Simulation summary

- the gas-phase reaction SbCl2(NHtBu) → SbCl2 + NHtBu: PBE0-D3(BJ) (remark: not checked against measurements) bond dissociation enthalpy (BDE) at 298 K 255.9 kJ/mol, ΔS(298 K, 1 bar) for the reaction 189 J/(mol K)
- gas-phase reaction WOF4(PMe3) → WOF4 + PMe3: r²SCAN-D4//PBE0-D3(BJ) (remark: this method missed its lab check) bond dissociation enthalpy (BDE) at 298 K 92.6 kJ/mol
- the gas-phase reaction SnMe3F → SnMe3 + F: PBE0-D3(BJ) bond dissociation enthalpy (BDE) at 298 K 504.8 kJ/mol, ΔS(298 K, 1 bar) for the reaction 135 J/(mol K)
- gas-phase reaction SbMe3 → SbMe2 + Me: ωB97M-V//PBE0-D3(BJ) bond dissociation enthalpy (BDE) at 298 K 249.1 kJ/mol, Gibbs energy change on reaction at 298 K and 1 bar 201 kJ/mol, Gibbs energy change on reaction at 500 K and 1 bar 168 kJ/mol, Gibbs energy change on reaction at 700 K and 1 bar 136 kJ/mol